Computed values

When KAuC$_2$N$_2$ (space group R$\bar{3}$m) is calculated with WC, the average electron effective mass is 0.81 m_0.
We ran PBEsol on Ni3Mn3Ga2 (space group Pmmm) (remark: not the ground state) and found that its frequency of the lowest Γ-point optical mode (negative values denote imaginary frequencies) is 146.3 cm⁻¹.
We ran r²SCAN+D3(BJ) on C$_{12}$H$_{24}$N$_2$S$_2$ (space group P$\bar{1}$) and found that its formation enthalpy is -0.19 eV/atom.
We ran BEEF-vdW on C$_4$N$_5$S$_3$ (space group P$\bar{1}$) (at 3 GPa) and found that its calculated band gap E$_g$ is 0.00 eV.
We ran r2SCAN on CoPtCu$_5$ (space group R3m) (on the lattice of CoPtNi5) and found that its mean density of states in a window of roughly ±0.2 eV centred on E$_F$ is 0.404 states/eV per atom, its spin polarization near the Fermi level is -25.71 % and its largest atomic spin magnetic moment is 1.915 μB.
We ran r2SCAN on Ag4Au4Al (space group Cm) (+2% biaxial strain in the (001) plane) and found that its atomic volume is 17.2 Å3/atom.
We ran HSE06 on rutile tungsten dioxide (+1% biaxial strain in the (100) plane) and found that its calculated band gap E$_g$ is 0.00 eV.
When W$_2$MoNi (space group Fm$\bar{3}$m) (on the lattice of Ti2MoNi) is calculated with PBEsol, the net magnetization is 0.00 μB per atom.
We ran r²SCAN+D3(BJ) on C$_{22}$H$_{12}$N$_2$O$_2$S (space group P$\bar{1}$) (at 3 GPa) and found that its frequency of the lowest Γ-point optical mode (negative values denote imaginary frequencies) is 52.15 cm⁻¹.
When Nb3WCo8Al4 (space group Pm-3m) is calculated with PBEsol, the net magnetization is 0.51 μB per atom.
We ran HSE06 on ZrNb2Si2C5 (space group P3m1) (P3m1 order with 30% unlike pairs) and found that its mean density of states in a window of roughly ±0.4 eV centred on E$_F$ is 0.197 states/eV per atom.
When Pt$_8$Zr (space group I4/mmm) is calculated with EAM (force field), the atomic volume is 16.0 Å3/atom.
We ran HSE06 on Li$_2$SiTeO$_6$ (space group R3) and found that its compression modulus is 94 GPa.
When RuPt$_4$NiSi$_4$ (space group Amm2) is calculated with PBEsol (remark: doubtful), the mean density of states in a window of roughly ±0.2 eV centred on E$_F$ is 0.407 states/eV per atom.
When zinc sulphide (space group P3m1) (-2.4% biaxial strain in the (11-20) plane, other dimensions held) is calculated with HSE06, the calculated band gap E$_g$ is 3.59 eV. Measurements on unstrained ZnS (phase not stated) find a band gap of 3.68 eV (bulk, approximate value).
We ran PBEsol on CaPdO$_3$ (space group P6$_3$mc) (remark: doubtful: the cell is unstable against strain in DFT) and found that its elastic stiffness c11 is 86.65 GPa, its elastic stiffness c12 is 21.58 GPa, its elastic stiffness c13 is 18.30 GPa, its elastic stiffness c33 is 250.6 GPa and its elastic stiffness c44 is -42.01 GPa.
We ran r2SCAN on β-silver orthovanadate and found that its formation enthalpy is -1.23 eV/atom.
We ran r2SCAN on InScN$_2$ (space group Pmc2$_1$) (on the lattice of InGaN2) and found that its orientationally averaged effective hole mass (harmonic average) is 1.449 m_0, its Voigt–Reuss–Hill shear modulus is 34.49 GPa, its Young's modulus (Voigt–Reuss–Hill average) is 98.46 GPa, its Poisson's ratio (Hill) is 0.427 and its aggregate compressional wave velocity V$_P$ is 6.831 km s⁻¹.
When Pt$_5$PdS$_{12}$ (space group C2/m) (+1.6% uniaxial strain along [100], other dimensions held) is calculated with rev-vdW-DF2, the orientationally averaged effective hole mass (harmonic average) is 1.537 m_0, the energy relative to the unstrained structure is 2.561 meV/atom and the applied uniaxial stress (σ > 0 for tension) is 2.668 GPa.
When KH$_3$Cu$_2$S$_2$O$_{10}$ (space group C2/m) is calculated with B3PW91, the largest atomic spin magnetic moment is 0.753 μB.
We ran OFR2 on VSn (space group I4/mmm) and found that its mean density of states in a window of roughly ±0.2 eV centred on E$_F$ is 0.800 states/eV per atom and its average band velocity magnitude at E$_F$ is 2.953 10⁵ m/s.
We ran WC on LaZrN$_2$ (space group R$\bar{3}$m) (+1.5% biaxial strain in the (0001) plane) and found that its calculated band gap E$_g$ is 0.00 eV.
We ran HSE06 on chalcopyrite cadmium tin phosphide (+5.4% shear strain between [110] and [001]) and found that its calculated band gap E$_g$ is 1.02 eV. Experiment gives unstrained CdSnP2 (chalcopyrite, I-42d) a band gap of 1.17 eV (direct, lowest interband transition A).
We ran PBEsol+D3 on matlockite-type BaFCl (space group P4/nmm) (remark: without LO-TO splitting) and found that its maximum zone-center phonon frequency (no LO-TO splitting) is 287 cm⁻¹.